At the r2SCAN level, the 119Sn Mössbauer spectrum of Ca9Sn3N2 [P-3m1] shows a site-averaged isomer shift δ_IS (CaSnO3 or SnO2 reference) of 1.79 mm/s. At the r2SCAN level, Ti2PtAl [Immm] shows a mean interband ε″ (800–2500 nm) of 30. At the r²SCAN + SOC level, WMo2Se6 [P-6m2] shows a VB spin splitting of 0.00 meV and a conduction-band spin splitting of 22 meV. According to r2SCAN, Y2Ru2Si [C2/c] has an electric field gradient V_zz at Si of -4.42 ×10²¹ V/m² and a (V_xx − V_yy)/V_zz at the Si site of 0.36. At the r²SCAN+rVV10 level, MnZrSe4 [P2/m] shows a manganese 3d occupation number per atom of 5.3, an E_F-referenced center of mass of the occupied Mn 3d partial DOS of -3.76 eV, a zirconium 4d occupation number per atom of 2.7, a selenium 4p occupation number per atom of 4.5 and an E_F-referenced center of mass of the occupied Se 4p partial DOS of -2.99 eV. At the r2SCAN level, ScAm2NbO6 [P21/c] shows an effective mass of holes at 2° to the a-axis of 5.6 m0, a hole effective mass at 2° from the c* axis of 14 m0 and a m_h* along b of 14 m0. At the r2SCAN level, Hf4AlC2O [P-6m2] shows an interband ε_2 at 0.5 eV of 25, an interband ε_2 at 0.75 eV of 22, an interband ε_2 at 1 eV of 30, an interband ε_2 at 1.25 eV of 26, an interband ε_2 at 1.5 eV of 20 and an interband ε_2 at 2 eV of 22. According to r2SCAN, Y3Sc2Al3O12 (yttrium scandium aluminum garnet) [Ia-3d] has an energy separation between the two highest valence bands of 0.00 eV. At the r²SCAN+rVV10 level, (C6H4O2)(C6I2F4) [P-1] shows a modulus of elasticity in shear of 5.1 GPa, an E-modulus of 13.5 GPa, a lateral contraction ratio ν of 0.32, a ρ_calc of 2.64 g/cm^3, a B of 11.2 GPa and a universal anisotropic index of 5.4. At the r2SCAN level, MgHfPd2Ga2 [P-3m1] shows an interband ε_2 at 3 eV of 11 and an interband ε_2 at 5 eV of 7.6. According to r2SCAN, Ho2Ni2Al [Immm] has an absolute value of eQV_zz/h at the aluminum nucleus of 7.21 MHz and a highest ν_NQR(Al) of 2.04 MHz. According to r2SCAN, Ca2La3Sn3 [P63/mcm] has a tin 5p occupation number per atom of 3.5 and an E_F-referenced center of mass of the occupied Sn 5p partial DOS of -1.45 eV.